1. Pb₂Ir (Fm3̄m): GGA-PBEsol density of states within about 0.2 eV of the Fermi level 0.400 states/eV per atom, mean Fermi velocity 7.848 10⁵ m/s, shear modulus (Hill average) 29.40 GPa, Young's modulus (Hill average) 80.46 GPa, elastic constant C11 155.1 GPa, elastic constant C12 75.03 GPa
2. PtCo₂Fe₅ (I4̄m2): r²SCAN (remark: doubtful: the cells may differ in a second way, such as a distortion that only some of them made, so their differences needn't come from the stated change) density of states within about 0.2 eV of the Fermi level 0.617 states/eV per atom, spin polarisation near the Fermi level -58.89 %, largest spin moment on one atom 2.982 μB
3. Bi-IV (Cmce), -2.25% biaxial strain in the (010) plane: DFT-LDA density of states within about 0.2 eV of the Fermi level 0.528 states/eV per atom
4. PtHf₂S₄Te₂ (P3m1): r²SCAN density of states within about 0.2 eV of the Fermi level 0.137 states/eV per atom
5. Ni₆Fe (R3̄m): GGA-PBEsol density of states within about 0.2 eV of the Fermi level 1.411 states/eV per atom, spin polarisation near the Fermi level -72.90 %, largest spin moment on one atom 2.434 μB
6. AlCu₃Pt₄ (I4/mmm), biaxially strained by +1% in the (001) plane: AM05 density of states within about 0.2 eV of the Fermi level 0.372 states/eV per atom
7. WMo7 (Fm-3m): HSE12s density of states within about 0.2 eV of the Fermi level 1.080 states/eV per atom
8. Al₄NiPt₂Ru (Cmmm), biaxially strained by -1% in the (010) plane: DFT-LDA density of states within about 0.2 eV of the Fermi level 0.303 states/eV per atom
9. Sn₂TiSc₃N₂ (P3m1), biaxially strained by -1.6% in the (0001) plane: mBEEF density of states within about 0.2 eV of the Fermi level 0.373 states/eV per atom
10. PdNiGe2 (P21/m), at 6 GPa: optB88-vdW density of states within about 0.2 eV of the Fermi level 0.339 states/eV per atom
11. Nb (Im-3m), -1% uniaxial strain along [001]: HSE density of states within about 0.2 eV of the Fermi level 1.251 states/eV per atom, mean Fermi velocity 6.688 10⁵ m/s
12. MnFe5Co2 (I4/mmm): LAK density of states within about 0.2 eV of the Fermi level 0.584 states/eV per atom, spin polarisation near the Fermi level -61.55 %, largest spin moment on one atom 2.983 μB
13. CuSrO₂ (Cmcm), ε_[010] = -1%, uniaxial: r2SCAN+rVV10 density of states within about 0.2 eV of the Fermi level 0.368 states/eV per atom, spin polarisation near the Fermi level -64.15 %, largest spin moment on one atom 0.563 μB, energy relative to the unstrained cell 0.511 meV/atom, uniaxial stress, positive in tension -1.312 GPa
14. AgFe₄Hf (F4̄3m): DFT-LDA density of states within about 0.2 eV of the Fermi level 0.969 states/eV per atom, spin polarisation near the Fermi level -3.55 %, largest spin moment on one atom 1.416 μB
15. L12 Pd₃V, ε_[001] = +1.5%, uniaxial: GGA-PBEsol density of states within about 0.2 eV of the Fermi level 1.164 states/eV per atom, spin polarisation near the Fermi level 88.50 %, largest spin moment on one atom 1.314 μB, energy relative to the unstrained cell 1.778 meV/atom, uniaxial stress, positive in tension 2.695 GPa
16. WNb₅Si₄ (P4/mmm): GGA-PBEsol density of states within about 0.2 eV of the Fermi level 0.684 states/eV per atom
17. NiAs-type niobium monosulfide, ε_[11̄00] = +3%, uniaxial: GGA-PBEsol density of states within about 0.2 eV of the Fermi level 0.636 states/eV per atom, mean Fermi velocity 5.338 10⁵ m/s, energy relative to the unstrained cell 6.386 meV/atom, uniaxial stress, positive in tension 4.897 GPa
18. Hf4GaGeB2 (P-6m2): HSE density of states within about 0.2 eV of the Fermi level 0.313 states/eV per atom
19. Ti₄O₅ (I4/m): AM05 density of states within about 0.2 eV of the Fermi level 0.441 states/eV per atom
20. In₂Co₂Pd₃ (C2/m), biaxially strained by +3% in the (100) plane: r²SCAN density of states within about 0.2 eV of the Fermi level 0.480 states/eV per atom, spin polarisation near the Fermi level -36.55 %, largest spin moment on one atom 1.936 μB
21. Zn₂CuAu (Pmmn), -2.4% biaxial strain in (001), no Poisson relaxation: DFT-LDA density of states within about 0.2 eV of the Fermi level 0.285 states/eV per atom
22. TaHfSi (P6̄2m), at the lattice parameters of HfMoSi: WC density of states within about 0.2 eV of the Fermi level 0.880 states/eV per atom
23. ScBiO2 (R-3m), on the lattice of LuBiO2: HSE density of states within about 0.2 eV of the Fermi level 0.095 states/eV per atom
24. Al₃Rh₃Si (R3̄m): GGA-PBEsol density of states within about 0.2 eV of the Fermi level 0.525 states/eV per atom, shear modulus (Hill average) 68.50 GPa, Young's modulus (Hill average) 182.9 GPa, elastic constant C11 306.3 GPa, elastic constant C12 146.8 GPa, elastic constant C13 112.4 GPa
25. TiReFe4 (F-43m): GGA-PBEsol density of states within about 0.2 eV of the Fermi level 1.436 states/eV per atom, spin polarisation near the Fermi level 12.29 %, largest spin moment on one atom 1.111 μB
26. Sn₃C₂ (I4̄m2): LDA (VWN) (remark: doubtful) density of states within about 0.2 eV of the Fermi level 0.366 states/eV per atom
27. Cu₄CoZr (F4̄3m): WC density of states within about 0.2 eV of the Fermi level 0.823 states/eV per atom, spin polarisation near the Fermi level -33.31 %, largest spin moment on one atom 0.754 μB
28. Ni₄Pt (I4/mmm): GGA-PBEsol density of states within about 0.2 eV of the Fermi level 1.655 states/eV per atom, spin polarisation near the Fermi level -71.89 %, largest spin moment on one atom 0.658 μB, magnetocrystalline anisotropy (positive for an easy axis) 0.368 meV/atom, magnetocrystalline anisotropy per volume (positive for an easy axis) 5.147 MJ/m³, orbital moment of the most magnetic element 0.046 μB
29. Cr₃V₃Ge₂ (Pmm2), applied [010]–[001] shear of +1.5%: DFT-LDA density of states within about 0.2 eV of the Fermi level 0.485 states/eV per atom
30. IrSi (iridium monosilicide) (P2₁/c): BEEF-vdW density of states within about 0.2 eV of the Fermi level 0.104 states/eV per atom
31. TiHfCSi (Pm): r2SCAN-L density of states within about 0.2 eV of the Fermi level 0.376 states/eV per atom
32. MoTi₄ (I4/m): GGA-PBEsol density of states within about 0.2 eV of the Fermi level 1.553 states/eV per atom